Computed values

When hydrogen interstitial defect in a-In-Ge-O, In/Ge = 5/1 (average over sites) is calculated with DD-PBE0 (remark: a learned potential made the glass; not checked against measurements; only 5 of 18 sites gave a value; in r2SCAN it would probably ionise first at some sites), the lowest single-hop barrier (charge -1, from H on metal to a hydroxyl) is 0.64 eV.
We ran ωB97X-D3(BJ) on the TS of the protolysis Rh(CH2CHCH2)(CO)2(g) + PH3(g) → Rh(PH2)(CO)2(g) + CH3CHCH2(g) (step 1 of 2 along the singlet reaction coordinate) and found that its Rh-C distance (bond that the reaction breaks) is 2.15 Å, its Rh-C Mayer bond order (bond that the reaction breaks) is 1.66, its H-P distance (bond that the reaction breaks) is 1.79 Å, its H-P Mayer bond order (bond that the reaction breaks) is 0.43, its Rh-P distance (bond that the reaction forms) is 2.42 Å and its Rh-P Mayer bond order (bond that the reaction forms) is 0.68.
We ran HSE06 on r²SCAN geometries on an O atom (bonded to 3 Ga and 1 Zn; to 2 Ga and 1 Zn without the defect; 3.37 Å from the defect) at an O vacancy with one H 2.1 Å away (charge -1; as H on metal; the missing O was bonded to 3 Ga; the metals nearest to the vacant site are Ga at 1.5 Å, Ga at 1.7 Å, Ga at 2.5 Å, Ga at 3.5 Å and Zn at 3.5 Å) in amorphous gallium-zinc oxide (5:1 Ga:Zn) (remark: such values missed their lab check; a learned potential made the glass; metals trap two of the electrons) and found that its quadrupole coupling C_Q of ¹⁷O is -2.86 MHz.
We ran harmonic transition-state theory on optB88-vdW//rev-vdW-DF2 on the reaction Al(CH3)3* → Al(CH3)2* + CH3* on Al-terminated γ-TiAl(110) precovered with 17.5 Al per nm² (periodic surface cell of 1.37 square nanometres) (remark: the same calculation in rev-vdW-DF2 missed its lab check on clean surfaces' barriers) and found that its log10 of the reaction probability per collision from the gas (300 °C) is 0.0.
We ran r²SCAN+rVV10 on the reaction O-H* + AlMe3 → O-AlMe2* + CH4 (first ligand exchange) on α-SiO2(10-10) quartz with 7.6 vicinal Si–OH per nm² (1.31 nm² simulation cell) and found that its H-C distance at the transition state (a bond that the reaction forms) is 1.37 Å, its Al-O distance at the transition state (a bond that the reaction forms) is 3.15 Å, its O-H distance at the transition state (a bond that the reaction breaks) is 1.27 Å, its Al-C distance at the transition state (a bond that the reaction breaks) is 2.11 Å and its lower bound on the transition state's imaginary frequency is 1008 cm-1.
When cubic NiSi2 in Fm-3m (fluorite, sheared on the (111) plane in the [11-2] direction, all other stresses relaxed to zero) is calculated with DFT-r2SCAN, the distance between the Si-Si neighbours that the load stretches most (at 28% shear strain) is 3.256 Å.
When the Si3H8* → SiH3SiH2* + SiH3* step on Si-terminated tetragonal-phase MoSi2(112) at a (CH3)3CN pre-coverage of 2.4 nm⁻² (periodic surface cell of 1.65 square nanometres) is calculated with optB88-vdW//rev-vdW-DF2 (remark: the same calculation in rev-vdW-DF2 missed its lab check on clean surfaces' barriers; the barrier may be too high, as the path starts above the reactants' lowest state; the layer rearranges into a higher form than its reference, and a lower one may exist; only an estimate, as no saddle converged), the activation barrier from the adsorbed reactant is 1.61 eV, the reverse activation barrier from the separately adsorbed products is 2.22 eV and the energy of the transition state relative to the gas-phase reactant is 1.04 eV.
We ran optB86b-vdW on r²SCAN geometries on Ir_i diffusion in hexagonal Ti2AlN in P6_3/mmc (remark: not checked against measurements) and found that its migration barrier (within the (001) plane) is 0.31 eV, its upper bound on the migration barrier (in all three dimensions) is 8.95 eV and its solution energy at the highest saddle (against bulk Ir) is 1.11 eV.
We ran transition-state theory with Eckart tunneling on PW6B95-D3(BJ)//ωB97X-D3(BJ) on the gas-phase oxidative addition Ru(CH2CHCH2)2 + N2H4 → Ru(CH2CHCH2)2(NH2)2 (remark: the same calculation in ωB97M-V missed its lab check on rates; spin-contaminated; may be far slower at low pressure) and found that its log10 of the rate constant in cm³ molecule⁻¹ s⁻¹ (100 °C, high-pressure limit) is -18.4, its log10 of the rate constant in cm³ molecule⁻¹ s⁻¹ (200 °C, high-pressure limit) is -17.7, its log10 of the rate constant in cm³ molecule⁻¹ s⁻¹ (300 °C, high-pressure limit) is -17.1 and its log10 of the rate constant in cm³ molecule⁻¹ s⁻¹ (400 °C, high-pressure limit) is -16.7.
When cubic BeTe in F-43m (pure shear stress on the (111) plane in the [11-2] direction) is calculated with HSE06 on r²SCAN geometries (remark: on a coarse k-mesh that may miss the band edges), the band gap (at r2SCAN's highest stress) is 0.54 eV.
We ran HSE06 ΔSCF on r²SCAN+rVV10 geometries on an N atom (in C4H13N2Si; bonded to 2 C and Si, and to Zn of the surface) of the adsorbed product of the step SiH(NMe2)3 → SiH(NMe2)2* + NMe2* on adsorbate-free wurtzite-type ZnO(10-10) (areal coverage of 0.75 per square nanometer) (remark: its lab check passed, but had no case like this; the product may have lower forms) and found that its core-level N 1s binding energy (from the vacuum level of the adsorbate-free surface, calibrated to one measured line) is 405.13 eV.
We ran RPBE ΔSCF on r²SCAN+rVV10 geometries on an O atom (in C8H21HfO4; bonded to C and Hf; O-C 1.40 Å, O-Hf 1.91 Å) of reacted Hf(OEt)4 (turned into C8H21HfO4 (with H from the slab, on Ru)) on Ru(0001) with 1 ML of H in fcc sites (areal coverage of 0.63 per square nanometer) (remark: not checked against measurements; other products may be lower) and found that its core-level O 1s binding-energy shift (relative to O bonded to C and Hf in gaseous Hf(OEt)4, a mean over 4 such atoms, after adding the adsorbate-free surface's work function) is -0.88 eV.
When Ga on Si's site next to vanadium (V, which isn't a vacancy) on Si's site in 4H-SiC in P63mc (on the hexagonal site of Si and the quasi-cubic site of Si, net spin 1 μB at charge -1 and 2 μB at charge -2) is calculated with DFT-HSE06 (remark: the pair isn't bound at some charges), the transition level above valence band (-1/-2) is 2.57 eV and the transition level below conduction band (-1/-2) is 0.57 eV.
When O_P substitutional defect at a 30° Shockley partial with Ga core in cubic GaP in F-43m (Burgers vector 1/6⟨112⟩, line along ⟨110⟩, glide plane (111), core structure: glide set, with its core atoms paired along the line, one defect per 15.4 Å of line) is calculated with DFT-r2SCAN (remark: not checked against measurements), the transition level above the bulk valence band (+1/0, in the bulk) is 1.05 eV and the transition level above the bulk valence band (0/-1, in the bulk) is 1.20 eV.
We ran r²SCAN+rVV10//rev-vdW-DF2 on TaCl* on Al-terminated Al3Ta(110) precovered with 17.2 Al*/nm² (periodic surface cell of 1.4 square nanometres) (remark: the same calculation in rev-vdW-DF2 missed its lab check on clean surfaces; the surface itself rearranges) and found that its formation energy (against Ta(s), HCl(g) and H2(g)) is -0.52 eV and its change in adsorption energy from the clean surface (positive if weaker) is -0.24 eV.
We ran DFT-r2SCAN on an O atom (bonded to 4 Zn; 3.04 Å from the defect) at interstitial H (charge -1; as a hydroxyl; nearest metals Zn at 2.2 Å, Zn at 2.3 Å, Zn at 2.4 Å, Zn at 2.4 Å and Zn at 2.5 Å) in amorphous indium-zinc oxide (1:5 In:Zn) (remark: such values missed their lab check; a learned potential made the glass; metals trap two of the electrons, and in HSE06 such forms are almost never as stable as charge +1; includes a lasting rearrangement of the glass) and found that its quadrupole coupling C_Q of ¹⁷O is 1.89 MHz and its field-gradient asymmetry η is 0.61.